First-principles data

- sulfur–tin neutral-atom pair in isolation, lowest-energy electronic solution found, head-on encounter, energy as ECM: scalar-relativistic r2SCAN (remark: not checked against measurements) minimum approach distance at an energy of 1 eV 1.708 Å, minimum approach distance at an energy of 3 eV 1.657 Å, minimum approach distance at an energy of 10 eV 1.531 Å, minimum approach distance at an energy of 30 eV 1.334 Å, minimum approach distance at an energy of 100 eV 1.052 Å, minimum approach distance at an energy of 300 eV 0.808 Å
- manganese–barium neutral-atom pair in isolation, lowest-energy electronic solution found, head-on encounter, energy as ECM: scalar-relativistic MP2 (remark: not checked against measurements; far from CCSD(T), as second order isn't enough) minimum approach distance at an energy of 30 eV 1.348 Å